First-principles data

## 3C-SiC (F-43m), neutral Li interstitial, 32-atom cell, Si-rich
r2SCAN meta-GGA results
remark: doubtful
E$_{f}$: 2.33 eV

## NaTaN$_{2}$ (No. 166), neutral v$_{Ta}$ center, 28-atom host supercell, chemical potentials taken from the elemental phases
MS2 results
remark: doubtful: it includes the strain energy of another functional's geometry
E$_{f}$: 10.75 eV

## α-MoCl$_{3}$, neutral v$_{Mo}$ center, 32-site supercell, μ_Cl at the Cl-rich limit
DFT (PBE) results
remark: doubtful: it includes the strain energy of another functional's geometry
E$_{f}$: -2.29 eV

## Hf$_{3}$TiC$_{4}$ (No. 166), neutral v$_{Hf}$ center (site 1 of 2), 32-atom host supercell, chemical potentials taken from the elemental phases
DFT-LDA results
E$_{f}$: 9.98 eV